{"formula": "Mg2Zr2Ti", "sg": "#139", "xc": "G0W0 from r2SCAN", "hot-electron lifetime at 2 eV (G0W0) [fs]": 4.9, "hot-electron inelastic mean free path at 2 eV calculated with G0W0 [nm]": 2.0, "hot-electron inelastic mean free path at 5 eV calculated with G0W0 [nm]": 0.5, "G0W0 hole lifetime at 2 eV [fs]": 3.0, "inelastic scattering length of holes at 2 eV in the G0W0 approximation [nm]": 1.0}
{"formula": "Ni3Pd4", "sg": "#12", "xc": "G0W0 from r2SCAN", "hot-electron lifetime at 2 eV (G0W0) [fs]": 3.9, "hot-electron inelastic mean free path at 2 eV calculated with G0W0 [nm]": 4.8, "hot-electron inelastic mean free path at 5 eV calculated with G0W0 [nm]": 2.1, "G0W0 hole lifetime at 2 eV [fs]": 1.7, "inelastic scattering length of holes at 2 eV in the G0W0 approximation [nm]": 0.4}
{"formula": "Pd4Ag3", "sg": "#166", "xc": "G0W0 from r2SCAN", "hot-electron lifetime at 2 eV (G0W0) [fs]": 9.1, "hot-electron inelastic mean free path at 2 eV calculated with G0W0 [nm]": 12.4, "hot-electron inelastic mean free path at 5 eV calculated with G0W0 [nm]": 2.9, "G0W0 hole lifetime at 2 eV [fs]": 2.1, "inelastic scattering length of holes at 2 eV in the G0W0 approximation [nm]": 0.5}
{"formula": "BiScSe2", "sg": "#166", "xc": "G0W0 from r2SCAN", "hot-electron lifetime at 2 eV (G0W0) [fs]": 17.2, "hot-electron inelastic mean free path at 2 eV calculated with G0W0 [nm]": 6.7, "hot-electron inelastic mean free path at 5 eV calculated with G0W0 [nm]": 1.7, "G0W0 hole lifetime at 2 eV [fs]": 17.2, "inelastic scattering length of holes at 2 eV in the G0W0 approximation [nm]": 5.8}
{"formula": "SrAuAs", "sg": "P63/mmc", "xc": "G0W0 from r2SCAN", "hot-electron lifetime at 2 eV (G0W0) [fs]": 14.3, "hot-electron inelastic mean free path at 2 eV calculated with G0W0 [nm]": 7.1, "hot-electron inelastic mean free path at 5 eV calculated with G0W0 [nm]": 1.8, "G0W0 hole lifetime at 2 eV [fs]": 11.8, "inelastic scattering length of holes at 2 eV in the G0W0 approximation [nm]": 6.0}
{"formula": "Na2Sr4N", "sg": "#141", "xc": "G0W0 from r2SCAN", "hot-electron lifetime at 2 eV (G0W0) [fs]": 2.9, "hot-electron inelastic mean free path at 2 eV calculated with G0W0 [nm]": 0.6, "hot-electron inelastic mean free path at 5 eV calculated with G0W0 [nm]": 0.2, "G0W0 hole lifetime at 2 eV [fs]": 3.8, "inelastic scattering length of holes at 2 eV in the G0W0 approximation [nm]": 0.9}
{"formula": "Y2Ga3", "sg": "Cmcm", "xc": "G0W0 from r2SCAN", "hot-electron lifetime at 2 eV (G0W0) [fs]": 6.2, "hot-electron inelastic mean free path at 2 eV calculated with G0W0 [nm]": 2.7, "hot-electron inelastic mean free path at 5 eV calculated with G0W0 [nm]": 0.7, "G0W0 hole lifetime at 2 eV [fs]": 3.2, "inelastic scattering length of holes at 2 eV in the G0W0 approximation [nm]": 1.4}
{"formula": "Heusler Rh2CuSn", "sg": "#225", "xc": "G0W0 from r2SCAN", "hot-electron lifetime at 2 eV (G0W0) [fs]": 7.2, "hot-electron inelastic mean free path at 2 eV calculated with G0W0 [nm]": 7.7, "hot-electron inelastic mean free path at 5 eV calculated with G0W0 [nm]": 1.6, "G0W0 hole lifetime at 2 eV [fs]": 3.7, "inelastic scattering length of holes at 2 eV in the G0W0 approximation [nm]": 0.6}
{"formula": "Mg2Ir2Ge", "sg": "#15", "case": "start: r²SCAN", "xc": "G0W0 from r2SCAN", "hot-electron lifetime at 2 eV (G0W0) [fs]": 6.3, "hot-electron inelastic mean free path at 2 eV calculated with G0W0 [nm]": 3.07, "G0W0 hole lifetime at 2 eV [fs]": 6.2, "inelastic scattering length of holes at 2 eV in the G0W0 approximation [nm]": 1.3, "hot-electron inelastic mean free path at 5 eV calculated with G0W0 [nm]": 1.3}
{"formula": "NbMo", "sg": "Pm-3m", "xc": "G0W0 from r2SCAN", "hot-electron lifetime at 2 eV (G0W0) [fs]": 16.1, "hot-electron inelastic mean free path at 2 eV calculated with G0W0 [nm]": 10.1, "hot-electron inelastic mean free path at 5 eV calculated with G0W0 [nm]": 1.3, "G0W0 hole lifetime at 2 eV [fs]": 5.8, "inelastic scattering length of holes at 2 eV in the G0W0 approximation [nm]": 2.2}
{"formula": "SrIrAs", "sg": "#198", "xc": "G0W0 from r2SCAN", "hot-electron lifetime at 2 eV (G0W0) [fs]": 7.8, "hot-electron inelastic mean free path at 2 eV calculated with G0W0 [nm]": 2.0, "hot-electron inelastic mean free path at 5 eV calculated with G0W0 [nm]": 0.73, "G0W0 hole lifetime at 2 eV [fs]": 8.2, "inelastic scattering length of holes at 2 eV in the G0W0 approximation [nm]": 0.7}
{"formula": "Zr4AlC3", "sg": "P63/mmc", "case": "start: r²SCAN", "xc": "G0W0 from r2SCAN", "hot-electron lifetime at 2 eV (G0W0) [fs]": 10.1, "hot-electron inelastic mean free path at 2 eV calculated with G0W0 [nm]": 4.3, "G0W0 hole lifetime at 2 eV [fs]": 13.8, "inelastic scattering length of holes at 2 eV in the G0W0 approximation [nm]": 3.9, "hot-electron inelastic mean free path at 5 eV calculated with G0W0 [nm]": 0.8}
{"formula": "beta-Ta2H", "xc": "G0W0 from r2SCAN", "hot-electron lifetime at 2 eV (G0W0) [fs]": 9.3, "hot-electron inelastic mean free path at 2 eV calculated with G0W0 [nm]": 7.6, "hot-electron inelastic mean free path at 5 eV calculated with G0W0 [nm]": 1.1, "G0W0 hole lifetime at 2 eV [fs]": 4.1, "inelastic scattering length of holes at 2 eV in the G0W0 approximation [nm]": 1.2}
{"formula": "Ag2Zn3", "sg": "#12", "xc": "G0W0 from r2SCAN", "hot-electron lifetime at 2 eV (G0W0) [fs]": 22.2, "hot-electron inelastic mean free path at 2 eV calculated with G0W0 [nm]": 24.4, "hot-electron inelastic mean free path at 5 eV calculated with G0W0 [nm]": 5.56, "G0W0 hole lifetime at 2 eV [fs]": 16.1, "inelastic scattering length of holes at 2 eV in the G0W0 approximation [nm]": 18.3}
{"formula": "Nb5Ga3", "sg": "#140", "xc": "G0W0 from r2SCAN", "hot-electron lifetime at 2 eV (G0W0) [fs]": 6.7, "hot-electron inelastic mean free path at 2 eV calculated with G0W0 [nm]": 1.73, "hot-electron inelastic mean free path at 5 eV calculated with G0W0 [nm]": 0.5, "G0W0 hole lifetime at 2 eV [fs]": 5.3, "inelastic scattering length of holes at 2 eV in the G0W0 approximation [nm]": 1.0}
{"formula": "SrNiSn", "sg": "#62", "case": "start: r²SCAN", "xc": "G0W0 from r2SCAN", "hot-electron lifetime at 2 eV (G0W0) [fs]": 8.4, "hot-electron inelastic mean free path at 2 eV calculated with G0W0 [nm]": 2.2, "G0W0 hole lifetime at 2 eV [fs]": 2.2, "inelastic scattering length of holes at 2 eV in the G0W0 approximation [nm]": 0.2, "hot-electron inelastic mean free path at 5 eV calculated with G0W0 [nm]": 0.78}